{"compound": "LiMg7", "space_group": "P-6m2", "system": "Zn substituting for Mg (site 3 of 3), under +0.5% of biaxial strain in the (0001) plane, 1 in 21", "method": "PBEsol", "DOS within ~0.4 eV of E_F [states/eV per atom]": 0.379}
{"compound": "trigonal Pb2SSe", "space_group": "P3m1", "system": "(11-20) face, d_slab = 10.4 Å", "method": "optB88-vdW", "CBM depth below vacuum [eV]": 4.1}
{"compound": "BaSrRh4Ge4", "space_group": "C2/m", "method": "PBEsol", "remark": "without LO-TO splitting", "top zone-centre optical mode [1/cm]": 263}
{"compound": "monoclinic SnGe4Si4C3", "space_group": "Cm", "method": "PBE", "heat of formation [eV per atom]": 0.4}
{"compound": "monoclinic HfSnS2Se2", "space_group": "Pm", "system": "two-dimensional (2D) nanosheet, 2 layers thick", "method": "optB86b-vdW", "remark": "doubtful", "WF [eV]": 6.0}
{"compound": "trigonal hafnium tantalum selenide (Hf2TaSe6)", "space_group": "P-3m1", "system": "Sb on the Se site (SbSe) (site 2 of 3), 1 out of 24", "method": "rev-vdW-DF2", "DOS within ~0.4 eV of E_F [states/eV per atom]": 0.286}
{"compound": "trigonal hafnium niobium nitride (HfNbN2)", "space_group": "P3m1", "system": "neutral N vacancy defect (VN), 36-atom simulation cell", "method": "PBEsol", "DOS within ~0.4 eV of E_F [states/eV per atom]": 0.371}
{"compound": "orthorhombic copper germanium selenide", "system": "(010) face, d_slab = 5.9 Å", "method": "PBE", "DOS within ~0.2 eV of E_F [states/eV per atom]": 0.256}
{"compound": "monoclinic Al4N3F3", "space_group": "C2", "method": "PET-MAD-S 1.6+D3(BJ) (machine-learned potential)", "wavenumber of the lowest-lying optical phonon at the Brillouin zone centre (negative if imaginary) [1/cm]": 158.5}
{"compound": "monoclinic Bi2TaSbO8", "space_group": "Cm", "method": "PBE", "mean atomic volume [A^3/atom]": 14}
{"compound": "tetragonal vanadium tantalum oxide (VTaO4)", "space_group": "I-4m2", "system": "(100) face, d_slab = 5.8 Å", "method": "r2SCAN+rVV10", "magnetic moment [μB per atom]": 0.3}
{"compound": "rhombohedral magnesium cadmium telluride (MgCdTe2)", "space_group": "R3m", "system": "(11-20) face, d_slab = 9.3 Å", "method": "LAK", "CBM depth below vacuum [eV]": 3.4}